Calculated properties

| Compound | Symmetry | Functional | Formation enthalpy [eV per atom] |
|---|---|---|---|
| RbSrLaWO<sub>6</sub> | F-43m | LDA | -2.9 |